First-principles data

| Compound | Space group | Method | Result | measured |
|---|---|---|---|---|
| YSiO3F | P-62c | r2SCAN meta-GGA | theoretical density 4.42 g/cm3; E_compound − E_competing phases 68 meV atom⁻¹; E_coh 6.61 eV atom⁻¹ | - |
| WCu3AsSe3 | R3m | r2SCAN meta-GGA | theoretical density 6.49 g/cm3; E_compound − E_competing phases 2 meV atom⁻¹; E_coh 4.06 eV atom⁻¹ | - |
| HfThBi2O7 | Cmcm | DFT (PBEsol) | theoretical density 9.77 g/cm3; E_compound − E_competing phases 63 meV atom⁻¹ | - |
| indium phosphide | - | r2SCAN+rVV10 | theoretical density 4.75 g/cm3; E_compound − E_competing phases -250 meV atom⁻¹; E_coh 3.45 eV atom⁻¹ | density 4810 kg/m³ (zincblende, 298 K), cohesive energy 3.48 eV per atom |